compound  case  functional  remark  log10 θeq of the intact molecule at 250 °C, neglecting reactions
Cu2O(100) with bridging OH at an areal density of 5.6/nm², standing in for copper's native oxide  HfCl4 adsorbed, 1.43 nm² cell, gas at 10 Pa  transition-state theory on r²SCAN+rVV10  not checked against measurements  0.0
dried amorphous SiO2, with strained, exposed Si and 1.4 free OH per nm²  (cyclopentadienyl)tris(dimethylamido)hafnium adsorbed, 1.45 nm² cell, gas at 10 Pa  transition-state theory on ωB97M-V//r²SCAN+rVV10  not checked against measurements; one patch of a glass that a learned potential made; the adsorbed molecule has a nearly broken bond; the slab has a lower form  0.0
clean (110) facet of Mo  H2O adsorbed on a full inhibitor layer of bis(dimethylamino)dimethylsilane (bound by SiMe2(NMe2)2 → SiC6H17N2* + ½ H2; 2.0 per nm²), 1.54 nm² cell, gas at 10 Pa  transition-state theory on r²SCAN+rVV10  this method missed its lab check on layers' densities and losses; includes a rearrangement of the surface  -9.2
TiN(100) (clean surface)  tricarbonyl(trimethylenemethane)ruthenium adsorbed on a full inhibitor layer of aniline (bound by aniline → C6H6N* + ½ H2; 4.5 per nm²), less one molecule per cell,, 1.78 nm² cell, gas at 10 Pa  transition-state theory on r²SCAN+rVV10  not checked against measurements; with estimated vibrations  -10.9
clean (110) facet of W  methoxo(methyl)bis(methylcyclopentadienyl)hafnium adsorbed on a full inhibitor layer of (dimethylamino)trimethylsilane (bound by SiMe3(NMe2) → SiC5H14N* + ½ H2; 2.0 per nm²), 1.48 nm² cell, gas at 10 Pa  transition-state theory on r²SCAN+rVV10  not checked against measurements; with estimated vibrations  -9.9
clean (0001) facet of Ru  tetrakis(dimethylamido)hafnium adsorbed on a full inhibitor layer of N,N-dimethylaniline (bound by PhNMe2 → C8H10N* + ½ H2; 1.9 per nm²), less one molecule per cell,, 1.57 nm² cell, gas at 10 Pa  transition-state theory on rev-vdW-DF2//r²SCAN+rVV10  not checked against measurements; with estimated vibrations  -0.9
amorphous HfO2 with 6.7 OH/nm²  (tert-butyl)phosphine adsorbed, 1.19 nm² cell, gas at 10 Pa  transition-state theory on HSE06-D3(BJ)//r²SCAN+rVV10  not checked against measurements; one patch of a glass that a learned potential made  -1.9
non-crystalline Si3N4 with 4.3 surface NH2 and 4.3 surface NH per square nanometer  RuO4 adsorbed on a full inhibitor layer of CF3COOH (bound by CF3COOH + NH2* → C2O2F3* + NH3; 3.4 per nm²), 1.16 nm² cell, gas at 10 Pa  transition-state theory on rev-vdW-DF2//r²SCAN+rVV10  not checked against measurements; one patch of a glass that a learned potential made; the slab has a lower form; with estimated vibrations  -8.4
amorphous Al2O3 with 7.2 OH/nm²  trimethylamine adsorbed, 1.11 nm² cell, gas at 10 Pa  transition-state theory on optB88-vdW//r²SCAN+rVV10  not checked against measurements; one patch of a glass that a learned potential made; the slab has a lower form  -0.5
clean (111) facet of Cu  bis(ethylcyclopentadienyl)ruthenium adsorbed on a full inhibitor layer of butylamine (bound by BuNH2 → C4H10N* + ½ H2; 6.1 per nm²), 1.48 nm² cell, gas at 10 Pa  transition-state theory on r²SCAN+rVV10  not checked against measurements; with estimated vibrations  -11.2
hydroxylated ZrO2(-111) in the monoclinic phase, with 4.5 bridging OH/nm²  tricarbonyl(trimethylenemethane)ruthenium adsorbed on a full inhibitor layer of butylphosphonic acid (bound by BuPO3H2 + OH* → PC4H10O3* + H2O; 4.5 per nm²), less one molecule per cell,, 1.33 nm² cell, gas at 10 Pa  transition-state theory on HSE06-D3(BJ)//r²SCAN+rVV10  not checked against measurements; the reference layer relaxed to a lower form; with estimated vibrations  -9.0